Calculated properties

According to rev-vdW-DF2, the reaction Mo((CH3)3CN)2Cl2* + Al* → Mo((CH3)3CN)2Cl* + AlCl* on Mo(110) (remark: this method puts whole depositions too far uphill) has a reaction energy with each species adsorbed separately of 0.20 eV.
According to HSE, YNiGe3 (Cmmm) (r2SCAN structure, axes a < c < b) has an average carrier speed at the Fermi level of 8.83 ×10⁵ m/s.